Task: estimate the PET-OMat-S+D3(BJ) (machine-learned potential) result for Ba2ZrSnO6 [P4/mmm] (-0.5% biaxial strain in the (001) plane).
Answer: lowest zone-center optical phonon frequency (negative if imaginary) 89.92 cm-1

Task: estimate the PET-OMat-S (machine-learned potential) result for NiCoRuAl3 [P4mm].
Answer: lowest zone-center optical phonon frequency (negative if imaginary) 134.5 cm-1

Task: estimate the PBEsol result for TiSiC2 [P63mc].
Answer: lowest zone-center optical phonon frequency (negative if imaginary) 73.00 cm-1

Q: What does MACE-MPA-0 (machine-learned potential) give for SrCaPb2O6 [I-42m]?
A: The lowest zone-center optical phonon frequency (negative if imaginary) is -163.1 cm-1.

Q: What does LDA give for wurtzite AlAs [P63mc] (-0.75% uniaxial strain along [1-100])?
A: The lowest zone-center optical phonon frequency (negative if imaginary) is 67.31 cm-1, the average high-frequency dielectric constant is 9.460 and the orientationally averaged refractive index in the long-wavelength limit is 3.076.
In the lab, unstrained AlAs (F-43m) shows a refractive index of 3.11 (at 633 nm). In the lab, unstrained AlAs (sphalerite, F-43m) shows an electronic permittivity of 8.16 (extrapolated to high frequency).

Task: estimate the PBEsol result for an isolated sheet of ZrTe2 (under an in-plane biaxial strain of +6%).
Answer: lowest zone-center optical phonon frequency (negative if imaginary) 98.57 cm-1

Q: What does PBE give for WZ InAs?
A: The lowest zone-center optical phonon frequency (negative if imaginary) is 38.12 cm-1.

Q: What does r²SCAN give for an isolated sheet of HfSnS4?
A: The lowest zone-center optical phonon frequency (negative if imaginary) is 48.98 cm-1.

Q: What does LDA give for InSbSe2Te [R3m] (using the BiSbSe2Te cell parameters)?
A: The lowest zone-center optical phonon frequency (negative if imaginary) is 40.98 cm-1.

Task: estimate the SevenNet-l3i5 (machine-learned potential) result for PbSn2Se3 [P-3m1] (under uniaxial strain of -4.5% in the [0001] direction, other dimensions fixed).
Answer: lowest zone-center optical phonon frequency (negative if imaginary) 34.00 cm-1

Q: What does PBE give for SnSrTi2O6 [P4mm]?
A: The lowest zone-center optical phonon frequency (negative if imaginary) is -55.33 cm-1, the average high-frequency dielectric constant is 5.840, the orientationally averaged refractive index in the long-wavelength limit is 2.417 and the linear birefringence (e-ray index minus o-ray index) is -0.212.

Task: estimate the PET-OMAD-S (machine-learned potential) result for In3B3N5As [P3m1].
Answer: lowest zone-center optical phonon frequency (negative if imaginary) -62.01 cm-1